Calculated properties

- ferroelectric orthorhombic hafnia, C dopant on an O site paired with a C dopant on an O site, charge -1, spin 1/2, on the O site with 4 Hf at a mean 2.18 Å and the O site with 4 Hf at a mean 2.18 Å, about C1 symmetry, nucleus: Hf with 6 O at 2.04 to 2.26 Å and 1 C at 2.45 Å, 3.55 Å from the atom with the most spin, mean of 2 alike: r²SCAN on HSE06 geometries (remark: the electron may be partly the host's own) local spin population from Voronoi analysis 0.068 electrons
- regular Si-O bond near the interface of Si4O5N2 on Si(001), 1.4 Å into the amorphous Si4O5N2 from interface 1, total charge 0, reaction: among the atoms of Si-O + H2, a step that breaks H-H and forms Si-H and O-H: HISS + transition-state theory with a kT/h prefactor (remark: one path at one site in one model; a more direct path may be much lower; not checked against measurements) common logarithm of the forward rate coefficient in s⁻¹, with zero-point correction, at 125 °C -24.8, common logarithm of the forward rate coefficient in s⁻¹, with zero-point correction, at 400 °C -9.1
- bare Cu(111) surface, band of the rock of CH3 bonded to N (the 2nd highest in wavenumber of 3 such; one mode per cell) at the reacting site after the step SiMe3(NMe2) → SiMe3* + NMe2*, simulation cell of 0.9 nm²: r²SCAN+rVV10 (remark: not checked against measurements; the product may have lower forms) surface-normal component of the infrared intensity per cell 0.0 km/mol
- reaction Si3H8* → SiH3SiH2SiH2* + H* on Ni/Si-terminated NiSi(111) with 1.9 dmap (1-dimethylamino-2-propoxide) per nm² preadsorbed, 1.54 nm² cell, dmap: 1-dimethylamino-2-propoxide: rev-vdW-DF2 (remark: not checked against measurements; an adsorbed state may be short-lived; it may split as it lands; the layer rearranges into a lower form than its reference; the layer has a lower arrangement that the search missed) reaction energy with each species adsorbed separately -1.16 eV
- monolayer MoS2 with 2.9 Cl per nm² added, recoil ejection of MoCl3 from the surface, single trajectory, recoil energy 1.534 eV, whole MoCl3 group kicked along the outward surface normal, 2 Mo–S bonds to the surface, group's Mo atom 2.06 Å below the topmost atom, 1.40 nm² cell, 0 K: r²SCAN molecular dynamics increase in potential energy at t = 45.73 fs 0.48 eV, increase in potential energy at t = 117.92 fs 0.95 eV, increase in potential energy at t = 245.32 fs 0.80 eV
- tungsten diselenide (WSe2), Se primary knock-on atom (PKA), 2H phase, CN = 3 (W), 150-atom supercell, T = 0 K, r2SCAN+rVV10 lattice parameters, v₀ ∥ [0.7 0.3 -1 0.48], 31° from a bond axis, miss distance 0.9 Å to the Se atom 4.6 Å ahead: r²SCAN molecular dynamics maximum PKA displacement at a recoil energy of 6.91 eV 0.79 Å, maximum PKA displacement at a recoil energy of 11.9 eV 1.00 Å, maximum PKA displacement at a recoil energy of 20.6 eV 1.38 Å, maximum PKA displacement at a recoil energy of 24.8 eV 2.32 Å, maximum PKA displacement at a recoil energy of 29.7 eV 2.33 Å, maximum PKA displacement at a recoil energy of 35.7 eV 2.62 Å
- anatase (titania), Mg dopant on a Ti site paired with H at an interstitial site, charge state -1, C1 symmetry, close to Cs: RPBE at r²SCAN's lattice bond length r(H–O) in the defect centre 0.977 Å, H···O distance from the defect H atom to the nearest acceptor it points toward 2.141 Å
- pristine MgO(100), recoil ejection of Mg from the surface, recoil of an Mg lying 0.04 Å below the topmost atom (5 Mg-O bonds to the surface) at 50° to the outward normal, random open azimuth, 1.41 nm² supercell at 0 K: r²SCAN molecular dynamics (remark: not checked against measurements) estimated outward kinetic energy E_k retained by the magnesium atom after ejection by a recoil of 18.21 eV 0.00 eV, estimated outward kinetic energy E_k retained by the magnesium atom after ejection by a recoil of 19.21 eV 1.12 eV, estimated outward kinetic energy E_k retained by the magnesium atom after ejection by a recoil of 24.8 eV 5.84 eV
- H2O* → OH* + H* on Ru(10-15) precovered with 2.2 tmm nm⁻², 1.35 nm² cell, tmm: trimethylenemethane: rev-vdW-DF2 (remark: the layer has a lower arrangement that the search missed; counts from the reactant's rearranged layer; the search may have missed a lower arrangement of the layer) O-H bond length in the transition state (breaking bond) 1.44 Å, ν_imag of the transition state (magnitude, slab frozen) 1174 cm-1, q_Bader(ads) at the TS -0.38 e, ΔE_ZPE‡ for the forward reaction -0.22 eV
- amorphous In-Ga-Zn-O (In:Ga:Zn = 1:3:2), In atom (with a share of the trapped electrons; neighbours O at 2.09, 2.18, 2.38 and 2.40 Å; nearest metal Zn at 2.88 Å; 1.54 Å from the defect) at an O vacancy (charge 0; the missing O was bonded to 1 In, 1 Ga and 2 Zn; nearest metals In at 1.5 Å, Zn at 1.8 Å, Ga at 2.0 Å, Zn at 2.5 Å and Ga at 3.6 Å): r²SCAN (remark: such values missed their lab check, which had only other elements; a learned potential made the glass) C_Q (e²qQ/h) of ¹¹⁵In 297 MHz, asymmetry parameter η of the electric field gradient tensor 0.76
- thermal ALD of ZrAl3 on Al-terminated D023-ZrAl3(110) from ZrF4, then Al(N(CH3)2)3, then H2, doses: 10 Pa for 2 s then 100 Pa for 10 s then 100 Pa for 10 s, with 5 s purges: a mean-field microkinetic model on RPBE//rev-vdW-DF2 (worse than guessing on published processes) (remark: this model missed its lab check; saturation is unsure, as dense layers rebuild the surface; no growth of ZrAl3; that may be false, as this functional puts deposition too far uphill) net Al loading per cycle at T = 200 °C 0.66 atoms/nm², net Zr loading per cycle at T = 200 °C 0.00 atoms/nm²
- gas-phase ion-pair formation e⁻ + TiPh(OMe)3 → Ti(OMe)3⁺ + Ph⁻ + e⁻: r²SCAN-D4//ωB97X-D3(BJ) (remark: not checked against measurements) thermodynamic energy threshold E_thr at 0 K 8.40 eV
- (101) surface of α-cristobalite SiO2 with 4.9 chlorine atoms per square nanometer, etch step (*O)2SiCl2 + HCl(g) + H2O(g) → (*O)SiCl3 + *OH + H2O(g) (HCl breaking the Si-O back bond, with H2O as the proton's relay; once the site has reacted with 1 HCl), in-plane cell area of 1.63 nm²: HSE06-D3(BJ)//r²SCAN+rVV10 (remark: not checked against measurements; a better way to the gas may need less) E_des of the gaseous product 0.52 eV
- reaction [Ru(SO4)2(H2O)4]⁻(aq) ⇌ [Ru(SO4)2(OH)(H2O)3]²⁻(aq) + H⁺(aq), ligand, in any protonation state: sulfate: ωB97M-V/C-PCM//B3LYP-D4 with no outer waters and a literature proton hydration energy (remark: the same calculation in ωB97M-V/SMD missed its lab check) acid ionization constant (pK_a) at 25 °C 1.3
- Al(hfac)I2 adsorbed on Al/Cu-terminated θ-CuAl2(101), hfac: hexafluoroacetylacetonate: rev-vdW-DF2 (remark: some starts fell apart, so it may be short-lived) ΔE_ZPE,ads -0.05 eV, Bader net charge Q_ads -1.40 e, ΔΦ (after minus before adsorption) at one adsorbate per 1.88 nm² 0.68 eV, highest-frequency harmonic mode of the adsorbate 3105 cm-1
- amorphous In-Ga-Zn oxide (In:Ga:Zn = 2:1:2), 13 O atoms (those within 4 Å of the defect) at an O vacancy holding one H (charge +1; as H on metal; the missing O was bonded to 2 In and 1 Zn; nearest metals In at 2.1 Å, Zn at 2.5 Å, Zn at 2.6 Å, In at 2.7 Å and Zn at 3.2 Å): r²SCAN (remark: not checked against measurements; a learned potential made the glass; without the cell's charged background, about 0.2 eV higher per unit of positive charge) average defect-induced change in the initial-state O 1s binding energy of the same atoms -0.03 eV
- aluminum arsenide (AlAs) (space group #216), under uniaxial tension along [210], all other stress components relaxed: r²SCAN transverse strain perpendicular to the loading direction and to [001] at 1% tensile strain -0.1 %, transverse strain perpendicular to the loading direction and to [001] at 2.5% tensile strain -0.3 %, transverse strain perpendicular to the loading direction and to [001] at 5% tensile strain -0.6 %, transverse strain perpendicular to the loading direction and to [001] at 7.5% tensile strain -0.8 %, transverse strain perpendicular to the loading direction and to [001] at 10% tensile strain -0.8 %, transverse strain perpendicular to the loading direction and to [001] at 12.5% tensile strain -0.7 %
- (Ca, Zr)-codoped w-AlN with Ca on 16.7% and Zr on 16.7% of cation sites, biaxially strained (+2%) (0001) film, single Al32Ca8Zr8N48 SQS, coherent polarization reversal through the layered hexagonal phase: GGA-PBEsol (remark: the same calculation in r2SCAN+rVV10 missed its lab check; real films switch at far lower fields) forward intrinsic coercive field (maximum-slope estimate from the switching path) 17.1 MV/cm, intrinsic switching field from the maximum slope of the energy path, backward 17.2 MV/cm
- amorphous In-Ga-Zn-O (In:Ga:Zn = 1:4:1), O atom (bonded to 1 In, 1 Ga and 1 Zn; 3.64 Å from the defect) at interstitial H (charge +1; as a hydroxyl; nearest metals Ga at 2.4 Å, Ga at 2.4 Å, Zn at 2.4 Å, Ga at 2.8 Å and Zn at 3.1 Å): r²SCAN (remark: not checked against measurements; a learned potential made the glass; without the cell's charged background, about 0.2 eV higher per unit of positive charge; with the core hole its sign may differ) ΔE_B(O 1s, initial state) with respect to the pristine-film O average 0.17 eV, ΔE_B(O 1s, initial state) with respect to the same site in the defect-free cell 0.19 eV
- rutile stannic oxide, Au dopant on a Sn site, lowest-energy configuration for each charge state: r²SCAN (remark: not checked against measurements) donor level (+1/0) above E_v 1.15 eV, pressure derivative of the (+1/0) level position above the valence-band maximum 20 meV/GPa, d[E_C − ε(+1/0)]/dP 34 meV/GPa
- product complex of the gas-phase abstraction Cu(Me-amd) + O → Cu(CH3NC(CH2)NCH3) + OH, triplet; Me-amd: N,N'-dimethylacetamidinate: ωB97M-V//ωB97X-D3(BJ) (remark: not checked against measurements) ΔH_298 with respect to the isolated reactants -304.5 kJ/mol
- rutile GeO2 (P42/mnm) with Sb/(Sb+Ge) = 4.17% (1.5×10²¹ cm⁻³), neutral dopants in a periodic supercell, undoped r2SCAN lattice parameters, without SOC: HSE06 on r²SCAN geometries (remark: not checked against measurements) Fermi energy measured from the bottom of the conduction band for rigid filling of the undoped host bands with as many electrons 1.302 eV, density of states at E_F with the host bands unperturbed and E_F shifted to give the same electron concentration 2.2e+21 per eV per cm³
- bare Cu2O(111) surface, C atom (in C3H7Cl2Si; bonded to 2 H and 2 C) of reacted Si(nPr)Cl3 (split into C3H7Cl2Si (on Cu and O) and Cl (on Cu)), coverage = 0.81/nm2: r²SCAN ΔSCF on r²SCAN+rVV10 geometries (remark: not checked against measurements; another termination may be more stable; the surface is metastable, as it has a lower form; includes a rearrangement of the slab; other products may be lower) core-level C 1s binding-energy shift (relative to C bonded to 2 H and 2 C in gaseous Si(nPr)Cl3) -0.60 eV, initial-state part of the C 1s shift (relative to C bonded to 2 H and 2 C in gaseous Si(nPr)Cl3) 0.76 eV, final-state (screening) part of the C 1s shift (relative to C bonded to 2 H and 2 C in gaseous Si(nPr)Cl3) -1.36 eV
- 4H-silicon carbide (space group #186), Al dopant on a Si site paired with F at an interstitial site, 4H polytype, charge -1, spin 1/2, on the hexagonal site of Si, about C1 symmetry, nucleus: C with 3 Si at 1.83 to 1.90 Å, with the most spin: PBEsol on HSE06 geometries (remark: this charge is never the stable one) ¹³C isotropic hyperfine parameter a_iso 42.6 MHz, axial component b of the carbon-13 hyperfine tensor (A∥ = a + 2b) 47.8 MHz, local spin population from Voronoi analysis 0.512 electrons